Relaxed structures from a DFT study of Sc on Al's site next to a vacancy of N in AlN (P63mc)

They can include metastable forms, forms that only their symmetry keeps from distorting, and reference structures, such as a clean host or a free molecule. Many lattices were held, and may come from another functional. Learned potentials proposed many of the starting structures, and made any amorphous part.

A supercell with the defect (79 Al, 79 N and 1 Sc atoms, net moment 1 μB), relaxed in HSE06:
159
Lattice="-12.4285 0 0 6.2142 -5.3817 9.9579 -1.5536 13.4542 0" pbc="T T T"
Al -12.419 1.812 0.004
Al -9.318 1.802 0.004
Al -6.225 1.792 0.003
Al -10.877 4.492 0.003
Al -7.781 4.474 0.005
Al -4.675 4.451 0.004
Al -1.558 4.481 0.002
Al -12.443 7.182 0
Al -9.334 7.176 0.001
Al -10.888 9.874 0.001
Al -7.796 9.861 0.001
Al -12.405 12.586 0.003
Al -9.318 12.557 0
Al -6.221 12.582 0.002
N -10.871 -0.892 1.903
N -7.767 -0.898 1.902
N -4.662 -0.895 1.904
N -1.55 -0.889 1.897
N -9.32 1.797 1.908
N -6.217 1.792 1.905
N -3.107 1.793 1.9
N 0.004 1.801 1.909
N -10.875 4.486 1.907
N -7.773 4.479 1.909
N -4.663 4.478 1.904
N -1.553 4.483 1.904
N -9.328 7.174 1.906
N -6.221 7.168 1.898
N -3.112 7.182 1.873
N -0.002 7.175 1.902
N -10.881 9.869 1.899
N -7.774 9.866 1.903
N -1.562 9.866 1.878
N -4.652 9.86 1.979
Al -10.873 0.9 2.493
Al -7.767 0.895 2.492
Al -4.66 0.898 2.491
Al -1.552 0.901 2.489
Al -9.326 3.589 2.502
Al -6.217 3.585 2.493
Al -3.108 3.585 2.49
Al 0.004 3.594 2.502
Al -10.878 6.276 2.499
Al -7.772 6.276 2.489
Al -4.666 6.277 2.48
Al -1.558 6.28 2.479
Al -9.326 8.971 2.489
Al -6.22 8.965 2.493
Al -3.099 8.964 2.513
Al -0.004 8.972 2.481
Al -10.874 11.662 2.491
Al -7.766 11.66 2.489
Al -4.657 11.667 2.495
Al -1.555 11.665 2.481
N -9.32 -1.795 4.39
N -6.212 -1.793 4.391
N -3.106 -1.785 4.396
N -0.001 -1.797 4.383
N -7.765 0.895 4.393
N -4.66 0.899 4.393
N -1.553 0.899 4.388
N 1.556 0.895 4.393
N -9.324 3.588 4.411
N -6.213 3.587 4.393
N -3.105 3.587 4.388
N 0.01 3.593 4.412
N -7.766 6.277 4.39
N -4.657 6.28 4.382
N -1.557 6.28 4.379
N 1.554 6.27 4.411
N -9.323 8.972 4.387
N -6.221 8.966 4.395
N -3.096 8.963 4.402
N -0.001 8.971 4.381
Al -7.766 -0.902 4.978
Al -4.66 -0.896 4.981
Al -1.552 -0.897 4.979
Al 1.553 -0.903 4.975
Al -9.319 1.786 4.977
Al -6.212 1.792 4.979
Al -3.106 1.793 4.98
Al 0 1.787 4.977
Al -7.762 4.485 4.976
Al -4.658 4.486 4.974
Al -1.556 4.488 4.975
Al 1.561 4.481 5.021
Al -9.316 7.18 4.975
Al -6.211 7.176 4.977
Al -3.105 7.171 4.985
Al -0.006 7.178 4.973
Al -7.768 9.866 4.979
Al -4.661 9.867 4.964
Al -1.55 9.867 4.984
Al 1.552 9.864 4.978
N -6.21 -3.585 6.879
N -3.105 -3.588 6.871
N 0 -3.589 6.88
N 3.107 -3.592 6.879
N -7.767 -0.905 6.879
N -4.661 -0.895 6.881
N -1.554 -0.901 6.878
N 1.552 -0.908 6.873
N -6.214 1.792 6.88
N -3.108 1.794 6.881
N -0.003 1.776 6.869
N 3.114 1.774 6.882
N -7.752 4.485 6.882
N -4.657 4.487 6.875
N -1.559 4.488 6.869
N -9.307 7.186 6.867
N -6.205 7.178 6.874
N -3.105 7.173 6.882
N -0.006 7.179 6.867
N 1.573 4.473 6.979
Al -6.211 -1.794 7.47
Al -3.108 -1.796 7.466
Al -0.004 -1.797 7.471
Al 3.105 -1.799 7.468
Al -7.759 0.883 7.466
Al -4.66 0.897 7.471
Al -1.56 0.888 7.473
Al 1.543 0.883 7.466
Al -6.201 3.586 7.464
Al -3.109 3.589 7.47
Al -0.034 3.559 7.468
Al 3.16 3.553 7.483
Al -7.761 6.293 7.466
Al -4.658 6.281 7.469
Al -1.551 6.278 7.471
Al 1.562 6.324 7.466
Al -6.209 8.974 7.465
Al -3.108 8.97 7.466
Al -0.002 8.971 7.472
Al 3.113 8.978 7.471
N -0.125 3.515 9.334
N 1.557 6.424 9.332
N -4.652 -4.464 9.369
N -1.559 -4.486 9.37
N 1.541 -4.463 9.37
N 4.676 -4.449 9.369
N -6.214 -1.78 9.371
N -3.116 -1.794 9.369
N -0.018 -1.805 9.372
N 3.105 -1.795 9.369
N 1.513 0.838 9.36
N -4.675 0.903 9.371
N -1.583 0.872 9.372
N 4.649 0.897 9.365
N -6.229 3.595 9.363
N -3.139 3.588 9.369
N -7.733 6.342 9.359
N -4.657 6.284 9.369
N -1.552 6.279 9.372
Al 3.062 1.76 9.914
Sc 1.677 4.415 9.852
Al 4.661 4.54 9.918
Al 3.107 -3.588 9.956
Al -0.03 1.763 9.952
Al 3.123 7.214 9.951
